Within DFT (PBEsol), a (0 1 0)-oriented surface of orthorhombic NbRbS3 (Cmc2_1, No. 36) (12.1 Å thick film) is found to have a surface energy of 0.13 J/m^2. Within MACE-MPA-0+D3(BJ) (machine-learned potential), C substituting for Si (next to 2 Ge and 2 Sn) in Sn3Ge3Si2 (Pmm2) (1 in 8) is found to have a substitution energy E_sub of 1.92 eV.